* alpha-PbF2 (space group Pnma), (010) surface, 9.6 Å film: HSE06@PBE calculated energy band gap 5.5 eV; vs lab value: bulk PbF2 (phase not stated): band gap 5.8 eV (300 K)